| formula | system | theory | result |
|---|---|---|---|
| the second transition state in the aqueous cleavage of the Y-O bond of Y(OH)2(H2O)-OY(OH)2(H2O) (a cluster model of Y2O3) by H3PO4 | 3 further explicit waters, etchant at 1 mol/L, a path on which the metal first binds the new group; at this point: Y-O forms and H transfer | B3LYP-D4/C-PCM | Y–O distance to the leaving group 2.493 angstrom; unsigned wavenumber of the imaginary mode 776 cm-1; length of the forming Y–O bond 2.678 angstrom; angle of the bond being formed to the leaving-group bond 55 degrees |
| BH/Ir(100) adsorption system | - | rev-vdW-DF2 | net adsorbate charge (Bader partitioning of the electron density) 0.14 e; work function change upon adsorption at one adsorbate per 1.19 nm² 0.03 eV; maximum harmonic vibrational wavenumber of the adsorbate 2456 cm-1 |